Calculated properties

Within RPBE on r2SCAN geometries, a neutral Si vacancy in TiSi2 (Fddd) (remark: not checked against measurements) is found to have a defect formation energy with the Si chemical potential set to bulk Si of 2.34 eV.